Calculations on a neutral V_{H} center in a sheet of H2Cd2O3 (cell size N_atoms = 28) with r2SCAN yield a thickness excluding van der Waals radii of 6.862 Å, an average nearest-neighbor outward relaxation at the defect site of 0.144 Å and a largest displacement magnitude among host-lattice atoms of 0.144 Å.

With r2SCAN, we obtain for a neutral S-on-Te antisite in a sheet of Ga2TeS (32-atom cell) a thickness excluding van der Waals radii of 5.215 Å, an average nearest-neighbor outward relaxation at the defect site of -0.079 Å and a largest displacement magnitude among host-lattice atoms of 0.118 Å.

Calculations on a Cl_{S} center (next to 2 Hf and 1 Zr) in a sheet of HfZrTiS6 (5.56% Cl-doped) with r2SCAN yield a thickness excluding van der Waals radii of 2.928 Å, an avg. dopant–NN distance (3 neighbors) of 2.719 Å and a relative change in area per atom of 0.321 %.

Calculations on a neutral V_{Te} center in a sheet of InSiTe3 (cell size N_atoms = 30) with r2SCAN yield a thickness excluding van der Waals radii of 3.912 Å and a largest displacement magnitude among host-lattice atoms of 0.479 Å.

Calculations on a neutral V_{Cl} center (2-fold site) in a sheet of AgAuCl4 (cell size N_atoms = 36) with HSE06 yield a thickness excluding van der Waals radii of 3.204 Å and a largest displacement magnitude among host-lattice atoms of 0.414 Å.

With r2SCAN, we obtain for a neutral V_{Sr} center in a sheet of SrO4Cl2 (cell size N_atoms = 28) a thickness excluding van der Waals radii of 4.611 Å, an average nearest-neighbor outward relaxation at the defect site of 0.430 Å and a largest displacement magnitude among host-lattice atoms of 0.461 Å.

With PBEsol, we obtain for N substituting for O (site 3 of 3) in a sheet of NpSeO5 (5% N) a thickness excluding van der Waals radii of 3.418 Å, a mean separation between the doped site and its nearest neighbour (NN) of 1.720 Å and a relative change in area per atom of -1.202 %.

With r2SCAN, we obtain for a neutral V_{Nb} center (site 1 of 3) in a sheet of Nb3WSe8 (cell size N_atoms = 36) a thickness excluding van der Waals radii of 3.531 Å, an average nearest-neighbor outward relaxation at the defect site of 0.083 Å and a largest displacement magnitude among host-lattice atoms of 0.211 Å.

Calculations on a slab model of the (010) surface of AgCo2NiF8 (approximately 10 Å thick, indexed in the ordered unit cell, with H on the outermost F sites) with PBEsol yield a thickness excluding van der Waals radii of 8.623 Å and a nearest-neighbor distance between a substituted site and the rest of the film of 1.711 Å.

With HSE06, we obtain for a Se_{S} center in a sheet of ZrS2 (2.08% Se-doped) a thickness excluding van der Waals radii of 3.090 Å, an avg. dopant–NN distance (3 neighbors) of 2.696 Å and a relative change in area per atom of 0.096 %.

With r2SCAN, we obtain for an As_{Se} center (next to 1 Mo and 2 Ti) in a sheet of TiMoSe4 (6.25% As-doped) a thickness excluding van der Waals radii of 3.463 Å, an avg. dopant–NN distance (3 neighbors) of 2.633 Å and a relative change in area per atom of -0.908 %.

With r2SCAN, we obtain for a neutral V_{Se} center in a sheet of ZrSeTe (cell size N_atoms = 36) a thickness excluding van der Waals radii of 3.765 Å, an average nearest-neighbor outward relaxation at the defect site of 0.433 Å and a largest displacement magnitude among host-lattice atoms of 0.447 Å.

Calculations on a neutral At vacancy in a sheet of LaOAt (24-atom cell) with r2SCAN yield a thickness excluding van der Waals radii of 6.407 Å, an average nearest-neighbor outward relaxation at the defect site of 0.003 Å and a largest displacement magnitude among host-lattice atoms of 0.035 Å.

With PBEsol, we obtain for a slab model of the (100) surface of BaCuSF (thickness ≈ 8 Å, H substituted for the outermost F) a thickness excluding van der Waals radii of 6.568 Å and a nearest-neighbor distance between a substituted site and the rest of the film of 2.514 Å.

With r2SCAN, we obtain for a neutral Tl vacancy in a sheet of RuTlOCl4 (28-atom cell) a thickness excluding van der Waals radii of 3.253 Å, an average nearest-neighbor outward relaxation at the defect site of 0.030 Å and a largest displacement magnitude among host-lattice atoms of 0.411 Å.

With PBEsol, we obtain for a neutral V_{Te} center (site 1 of 4) in a sheet of Sb4SSeTe4 (cell size N_atoms = 20) a thickness excluding van der Waals radii of 7.263 Å, an average nearest-neighbor outward relaxation at the defect site of -0.166 Å and a largest displacement magnitude among host-lattice atoms of 0.540 Å.

With HSE06, we obtain for an Al_{Ge} center in a sheet of GeO (6.25% Al-doped) a thickness excluding van der Waals radii of 2.360 Å, an avg. dopant–NN distance (3 neighbors) of 1.788 Å and a relative change in area per atom of 0.843 %.

Calculations on a neutral S vacancy (site 3 of 5) in a sheet of Sn2PtS5Se (27-atom cell) with HSE06 yield a thickness excluding van der Waals radii of 3.179 Å, an average nearest-neighbor outward relaxation at the defect site of 0.083 Å and a largest displacement magnitude among host-lattice atoms of 0.540 Å.

With r²SCAN+rVV10, we obtain for a 2D sheet of TlHCl2 (P21/m, monoclinic) (layer count 3) (remark: doubtful) a thickness excluding van der Waals radii of 28.99 Å and an average layer spacing d_avg of 10.17 Å.

Calculations on a neutral V_{Zr} center in a sheet of ordered Zr0.75Ti0.25S2 (cell size N_atoms = 36) with r2SCAN yield a thickness excluding van der Waals radii of 4.016 Å, an average nearest-neighbor outward relaxation at the defect site of -0.240 Å and a largest displacement magnitude among host-lattice atoms of 0.725 Å.

With r2SCAN, we obtain for a neutral V_{P} center in a sheet of GeP (cell size N_atoms = 48) a thickness excluding van der Waals radii of 4.714 Å, an average nearest-neighbor outward relaxation at the defect site of -0.149 Å and a largest displacement magnitude among host-lattice atoms of 0.197 Å.

Calculations on a neutral V_{Y} center in a sheet of YInI6 (cell size N_atoms = 32) with HSE06 yield a thickness excluding van der Waals radii of 3.663 Å, an average nearest-neighbor outward relaxation at the defect site of -0.223 Å and a largest displacement magnitude among host-lattice atoms of 0.642 Å.

Calculations on a neutral V_{Se} center in a sheet of HfSeHBr (cell size N_atoms = 36) with HSE06 yield a thickness excluding van der Waals radii of 3.785 Å, an average nearest-neighbor outward relaxation at the defect site of -0.053 Å and a largest displacement magnitude among host-lattice atoms of 0.130 Å.

With r2SCAN, we obtain for a neutral Pt vacancy in a sheet of AcPtI (24-atom cell) a thickness excluding van der Waals radii of 8.294 Å, an average nearest-neighbor outward relaxation at the defect site of -0.286 Å and a largest displacement magnitude among host-lattice atoms of 0.538 Å.

Calculations on a neutral Hf_{Zr} center in a sheet of ordered Hf0.6Zr0.4Se2 (cell size N_atoms = 30) with PBEsol yield a thickness excluding van der Waals radii of 3.158 Å, an average nearest-neighbor outward relaxation at the defect site of -0.017 Å and a largest displacement magnitude among host-lattice atoms of 0.019 Å.

Calculations on a 2D sheet of CuC2NH2Br (P-1, triclinic) (1-layer-thick film) with HSE06+D3 yield a thickness excluding van der Waals radii of 3.981 Å, a unit-cell edge length a of 3.921 Å and a unit-cell parameter b of 8.465 Å.

Calculations on a neutral V_{S} center (site 4 of 5) in a sheet of ordered W0.6Mo0.4S2 (cell size N_atoms = 30) with HSE06 yield a thickness excluding van der Waals radii of 3.254 Å, an average nearest-neighbor outward relaxation at the defect site of -0.003 Å and a largest displacement magnitude among host-lattice atoms of 0.118 Å.

With r2SCAN, we obtain for a neutral V_{S} center (site 3 of 3) in a sheet of ordered SnTe0.25S1.75 (cell size N_atoms = 36) a thickness excluding van der Waals radii of 3.503 Å, an average nearest-neighbor outward relaxation at the defect site of 0.324 Å and a largest displacement magnitude among host-lattice atoms of 0.324 Å.

Calculations on a neutral Ni_{Se} center in a sheet of NiSe2 (cell size N_atoms = 36) with HSE06 yield a thickness excluding van der Waals radii of 2.743 Å, an average nearest-neighbor outward relaxation at the defect site of 0.381 Å and a largest displacement magnitude among host-lattice atoms of 0.384 Å.

With HSE06, we obtain for a neutral Se vacancy (next to 1 Pd and 2 Pt) in a sheet of Pt3PdSe8 (48-atom cell) a thickness excluding van der Waals radii of 2.687 Å, an average nearest-neighbor outward relaxation at the defect site of -0.012 Å and a largest displacement magnitude among host-lattice atoms of 0.075 Å.

With r2SCAN, we obtain for a neutral Ga_{Se} center in a sheet of GaSe (cell size N_atoms = 36) a thickness excluding van der Waals radii of 4.836 Å, an average nearest-neighbor outward relaxation at the defect site of 0.153 Å and a largest displacement magnitude among host-lattice atoms of 0.181 Å.

With r2SCAN, we obtain for a neutral S_{Se} center (site 2 of 5) in a sheet of Hf2TaSSe5 (cell size N_atoms = 27) a thickness excluding van der Waals radii of 3.212 Å, an average nearest-neighbor outward relaxation at the defect site of -0.031 Å and a largest displacement magnitude among host-lattice atoms of 0.061 Å.